DFT results

| Formula | Space group | Theory | Formation energy [eV per atom] |
|---|---|---|---|
| cubic Ba3 Ca12 K1 Nb16 O48 | Fm-3 | r2SCAN | -3.05 |